First-principles data

| crystal | system | functional | remark | quadrupole coupling C_Q of ¹⁷O [MHz] |
|---|---|---|---|---|
| amorphous mixed oxide of indium, gallium and zinc in the atomic proportions 2:3:1 | O atom (bonded to 1 In and 2 Ga; to 2 In and 2 Ga without the defect; 2.77 Å from the defect) at interstitial H (charge -1; as a hydroxyl; nearest metals Ga at 2.3 Å, Ga at 2.3 Å, Ga at 2.7 Å, In at 2.8 Å and In at 2.9 Å) | LAK on r2SCAN geometries | such values missed their lab check; a learned potential made the glass; metals trap two of the electrons, and in HSE06 such forms are almost never as stable as charge +1 | 4.21 |